DFT results

Within r²SCAN-L, a neutral Se vacancy (site 5 of 5) in NbMo3S3Se5 in Cm (24-atom cell) is found to have an electronic DOS in a window of about ±0.4 eV centered on the Fermi energy of 0.421 states/eV per atom.
A cadmium atom occupying an indium lattice site in trigonal La3Rh2In3 in No. 157 (1 in 9) was studied in r²SCAN+D3(BJ)-ATM+SOC, where its electronic DOS in a window of about ±0.4 eV centered on the Fermi energy equals 0.695 states/eV per atom.
Within MACE-MPA-0 (machine-learned potential), CrFe8Ge3 in P-1 (middle pair) (remark: doubtful: the cell, or its vacuum, may be too small for this result) is found to have a pair interaction energy (negative = attractive) of -0.045 eV.
Within r2SCAN, a neutral vacant scandium site (site 1 of 2) in monoclinic Sc2S3 in No. 15 (30-atom cell) (remark: doubtful: the moment doesn't fit the electron count, so bands are partly filled on this k-mesh) is found to have a calculated maximum bandgap in the neighbourhood of the Fermi energy of 1.211 eV and a calculated energy gap between occupied and unoccupied states of 0.000 eV. Experimentally, undoped Sc2S3 (Fddd) has a band gap of 2.8 eV.
Within r2SCAN, a bismuth atom occupying a tin lattice site (site 4 of 6) in trigonal AuCuInSn3 in No. 156 (1 in 18) is found to have a cell parameter a of 4.414 Å, a cell parameter along the c axis of 16.76 Å, an average bond length at the dopant site (3 nearest neighbors) of 2.812 Å and a change in average atomic volume of 0.755 %.
Na2PbMnCl6 in R3 was studied in SOGGA, where its maximum atom-resolved spin moment equals 4.398 μ_B.
the cubic TaO(1 1 0) surface in No. 221 (12.8 Å film) was studied in r2SCAN, where its work function Φ equals 3.40 eV.
A zirconium atom occupying a vanadium lattice site in rhombohedral Ta2VFe3 in No. 166 (1 in 4) was studied in PBEsol, where its electronic DOS in a window of about ±0.4 eV centered on the Fermi energy equals 1.211 states/eV per atom, its spin polarization around the Fermi energy equals -10.84 %, its total spin magnetic moment of the cell equals 8.927 μ_B and its maximum atom-resolved spin moment equals 0.845 μ_B.
The (10-10) surface of Hf2Ni4ZnIn in P-3m1 (10.8 Å film) was studied in HSE06, where its electronic DOS in a window of about ±0.2 eV centered on the Fermi energy equals 0.387 states/eV per atom.
Within vdW-DF3-opt1, the tetragonal Ti4CoBi2(1 0 1) surface in No. 140 (10.9 Å film) is found to have a work function Φ of 3.95 eV.
A neutral vacant oxygen site in rhombohedral Sc8C3O in No. 166 (48-atom cell, from the pure elements) was studied in MACE-MPA-0 (machine-learned potential), where its E_form equals 6.76 eV.
Se substituting for P (site 2 of 4) in In7AlP4As4 in Cm (1 in 12) was studied in r2SCAN (remark: doubtful), where its energy of substitution equals 0.19 eV.
the tetragonal SnTe3(1 0 0) surface in No. 129 (8.8 Å film) was studied in MS-PBEl (remark: doubtful), where its electronic DOS in a window of about ±0.2 eV centered on the Fermi energy equals 0.399 states/eV per atom.
Within MS-B86bl, a sheet of SiS in Cmc21 (1 layer) is found to have an ionization energy of 5.06 eV.
Within PBEsol, a (110) film of Mg3Ir2Ag (about 11 Å thick (on the ordered crystal's own axes), with Cu for the outermost Ag) is found to have an average nearest-neighbor distance of 2.658 Å, a geometric thickness (center to center of the outermost atoms) of 9.209 Å and a shortest interatomic distance between a substituted site and the remainder of the film of 2.651 Å.
triclinic Hf4Pt4Zn3Cd in No. 2 was studied in r2SCAN, where its volumetric mass density equals 14.35 g/cm³, its average nearest-neighbor distance equals 2.679 Å, its cell parameter a equals 4.966 Å, its unit-cell edge length b equals 6.912 Å, its cell parameter along the c axis equals 6.915 Å and its mean Zn–neighbor distance (12 nearest neighbors) equals 2.897 Å.
the trigonal PtAg2(10-11) surface in No. 164 (4.6 Å film) was studied in r²SCAN+SOC, where its electronic DOS in a window of about ±0.2 eV centered on the Fermi energy equals 0.479 states/eV per atom.
A gallium atom occupying a selenium lattice site in monoclinic Ag2SeO3 in No. 14 (1 in 8) was studied in PBEsol, where its energy of substitution equals -0.41 eV.
A neutral vacant titanium site in trigonal TiV2MoN4 in No. 156 (32-atom cell, from the pure elements) was studied in PBEsol, where its E_form equals 3.33 eV.
orthorhombic CuFe2S3 in No. 62 was studied in AM05, where its electronic DOS in a window of about ±0.4 eV centered on the Fermi energy equals 0.697 states/eV per atom.
Within r2SCAN, P substituting for S in Y2S2Se in Immm (1 in 14) (remark: doubtful) is found to have a maximum atom-resolved spin moment of 0.530 μ_B.
the tetragonal CaGa4(1 0 0) surface in No. 139 (8.6 Å film) was studied in HSE06, where its work function Φ equals 4.00 eV.
Within PBEsol, monoclinic Ga2AlAs3 in No. 5 is found to have a calculated electronic band gap of 0.84 eV.
Within PBEsol, Cs2N3Cl in P4/mbm is found to have a formation enthalpy of -0.83 eV per atom.